Crystal, Symmetry, Method, Remark, Mixing energy relative to NaLaSn2O6 and NaLaHf2O6 in the R3 structure [meV atom⁻¹]
NaLaHfSnO6, R3, RPA@r2SCAN, doubtful: it includes the strain energy of another functional's geometry, -8.733